Computed values

According to r2SCAN, La₂ScAl (P2₁/m) has a mean Bader basin volume V_Bader of La of 29.4 Å^3, a mean Bader basin volume V_Bader of Sc of 20.7 Å^3 and a mean Bader basin volume V_Bader of Al of 34.4 Å^3.
At the r2SCAN+U level, CoPO₄ (Cmcm) shows an electron DOS effective mass of 9.1 m₀, an effective density of states at the conduction band edge at 300 K of 6.9e+20 cm⁻³, a splitting between the lowest CB and the next like-spin CB of 0.00 eV, a hole effective mass of 1.3 m₀, a valence band DOS mass of 1.3 m₀ and an effective density of states in the valence band at 300 K of 3.5e+19 cm⁻³.
According to r2SCAN, CaAg3 (R-3m) has a spectral reflectance R(λ) at 450 nm of 74 %, a spectral reflectance R(λ) at 550 nm of 83 %, a spectral reflectance R(λ) at 633 nm of 86 % and a spectral reflectance R(λ) at 650 nm of 86 %.
At the r2SCAN level, TiFe₆Ge (P4/mmm) shows a width of the energy range where the principal components of Re ε differ in sign of 0.00 eV and a mean imaginary part of the interband dielectric function from 800 to 2500 nm of 43.
According to r2SCAN, Mg₂Au₉Zn₃ (C222) has an ε′(633 nm) of -20 and an ε2 at 633 nm of 15.
At the r2SCAN level, Ag₄Au₂In₃ (P1̄) shows a spectral reflectance R(λ) at 450 nm of 74 %, a spectral reflectance R(λ) at 550 nm of 72 %, a spectral reflectance R(λ) at 633 nm of 76 % and a spectral reflectance R(λ) at 650 nm of 77 %.
According to r2SCAN, PdPt₉Sn₂ (P4/mmm) has an interband imaginary permittivity ε″ at 3 eV of 16 and an interband imaginary permittivity ε″ at 5 eV of 6.4.
According to r2SCAN+rVV10, C6H4Cl2N2Ni (Pnma) has an effective mass of electrons of 3.70 m₀.
At the r2SCAN level, CaPt₃Ge (P4mm) shows a C11 of 188 GPa, a C12 of 90.3 GPa, a C13 of 118 GPa, a C33 of 233 GPa, a C44 of 52.2 GPa and a C66 of 70.6 GPa.
At the r2SCAN level, Pd₆SnSb₂ (P6̄2m) shows a mean Bader basin volume V_Bader of Pd of 17.1 Å^3, a mean Bader basin volume V_Bader of Sn of 16.0 Å^3 and a mean Bader basin volume V_Bader of Sb of 18.1 Å^3.
At the r2SCAN level, LaAu₂Al₂ (P4/nmm) shows a theoretical SOC-corrected band gap of 0.00 eV.
According to r2SCAN+rVV10, Pb₂CdO₂ICl (Cm) has a valence band DOS mass of 1.7 m₀, an effective density of states in the valence band at 300 K of 5.6e+19 cm⁻³ and a VB1–VB2 splitting of 0.20 eV.